{"compound": "ordered W1.5Mo1.5Ni", "space_group": "P4mm", "method": "r²SCAN+rVV10", "ΔE_f [eV/atom]": 0.19}
{"compound": "CdSiP2", "space_group": "I-42d", "system": "+1.5% biaxial strain in the (001) plane", "method": "HSE06", "lattice strain perpendicular to the (001) planes [%]": -1.830}
{"compound": "NbVTi4Si2C8", "space_group": "Pm", "method": "PBEsol", "calculated band gap E_g [eV]": 0.00}
{"compound": "SnHfSr2O6", "space_group": "C2/m", "system": "at 10 GPa", "method": "HSE06", "calculated lowest direct band-gap energy E_dir [eV]": 6.547}
{"compound": "C8H10ClNO", "space_group": "P-1", "method": "LDA", "effective mass of electrons [m_0]": 3.31}
{"compound": "B4N2PSb", "space_group": "Cm", "system": "-3% biaxial strain in the (100) plane, other dimensions held", "method": "r²SCAN+rVV10", "remark": "doubtful", "E(ε) − E(0) [meV atom⁻¹]": 30.86}
{"compound": "SnCu2Te3", "space_group": "Imm2", "system": "at 3 GPa", "method": "r²SCAN+D3(BJ)", "electronic density of states near the Fermi level (within about 0.2 eV) [states/eV per atom]": 0.069}
{"compound": "NbLiS3", "space_group": "R-3", "method": "PBE0", "calculated lowest direct band-gap energy E_dir [eV]": 2.498}
{"compound": "SnIn4Ni3", "space_group": "P4mm", "method": "r²SCAN", "unit cell dimension a [Å]": 3.119, "lattice parameter c [Å]": 14.94, "D_calc [g/cc]": 8.619, "average nearest-neighbor distance ⟨d_NN⟩ [Å]": 2.760}
{"compound": "Al3GaSbAs3", "space_group": "P3m1", "method": "PBE0", "atomic volume [A^3/atom]": 24.4}
{"compound": "Y4AuAsSe2", "space_group": "P2/m", "method": "SevenNet-l3i5 (machine-learned potential)", "ΔE_f [eV/atom]": -1.47}
{"compound": "ordered Ba0.25Ca0.75Te", "space_group": "Cmmm", "method": "LDA", "calculated band gap E_g [eV]": 1.38}
{"compound": "Ag3AsS4", "space_group": "Pmn21", "system": "+2% biaxial strain in the (100) plane", "method": "TASK", "effective mass of electrons [m_0]": 0.27}
{"compound": "K3SeO4F", "space_group": "I4/mcm", "method": "HSE06@PBE", "calculated lowest direct band-gap energy E_dir [eV]": 6.278}
{"compound": "C26H34N4", "space_group": "P-1", "system": "at 2 GPa", "method": "SCC-DFTB+LJ (tight binding)", "remark": "doubtful", "effective mass of electrons [m_0]": 5.55}
{"compound": "Sr2Ge3S8", "space_group": "C2/m", "method": "PBEsol", "effective mass of electrons [m_0]": 0.74}
{"compound": "BiLi", "space_group": "P6_3/mmc", "method": "LDA", "average v_F [10⁵ m/s]": 6.608, "energy per atom referenced to the P4/mmm structure [meV atom⁻¹]": 180.9}
{"compound": "C4MnNS5", "space_group": "C2/c", "system": "at 2 GPa", "method": "HLE17", "calculated band gap E_g [eV]": 1.13}
{"compound": "vacancy-ordered double perovskite Rb2SeBr6", "system": "at 8 GPa", "method": "TASK", "hole eff. mass (directional harmonic avg.) [m_0]": 1.053}
{"compound": "LaH2Br", "space_group": "R-3m", "system": "+2.25% shear strain between [11-20] and [0001]", "method": "vdW-DF", "hole eff. mass (directional harmonic avg.) [m_0]": 0.630}
{"compound": "LuLa3Ba3O9", "space_group": "R3", "method": "SCAN+rVV10", "hole eff. mass (directional harmonic avg.) [m_0]": 1.542}
{"compound": "S", "space_group": "C2/c", "system": "+4.5% shear strain between [010] and [001]", "method": "TM", "calculated lowest direct band-gap energy E_dir [eV]": 2.227}
{"compound": "SnLa2MgO6", "space_group": "R-3", "method": "r²SCAN", "ΔE_f [eV/atom]": -3.12}
{"compound": "V2CS", "space_group": "P63/mmc", "method": "HSE06", "calculated band gap E_g [eV]": 0.00}